First-principles data

According to DFT-r2SCAN, Ho2GaSe (Cmcm, #63) (remark: 4f moments left out) has a magnetization M of 0.0 μ_B/atom.